First-principles data

At the rev-vdW-DF2 level, HCHO(ads) on Mo(110) with an initial acetylacetonate coverage of 2.3 per nm² (1.75 nm² cell, acac: acetylacetonate) (remark: this method missed its lab check on clean surfaces; the layer has a lower arrangement that the search missed) shows an adsorption energy ΔE_ads (exothermic negative) of -2.02 eV.
At the r2SCAN+rVV10//rev-vdW-DF2 level, RuOF4 on O-precovered Ru(0001) (9.8 O/nm²) (slab area 1.02 × 10⁻¹⁴ cm² per cell) (remark: the same calculation in rev-vdW-DF2 missed its lab check on clean surfaces; the layer rearranges into a higher form than its reference, and a lower one may exist) shows an adsorption energy ΔE_ads (exothermic negative) of -2.63 eV and a change in adsorption energy relative to the clean surface (positive = weaker binding) of 2.78 eV.
At the r2SCAN+rVV10//rev-vdW-DF2 level, Ir(CH2CHCH2)(CO)3 on CO/Ir(111) at a precoverage of 5.6 CO/nm² (slab area 1.61 × 10⁻¹⁴ cm² per cell) (remark: the same calculation in rev-vdW-DF2 missed its lab check on clean surfaces; a bond is so stretched that an adsorbate may be little more than its pieces; a ligand is bound by another atom than usual; an adsorbed state may be short-lived) shows an adsorption energy ΔE_ads (exothermic negative) of -3.93 eV.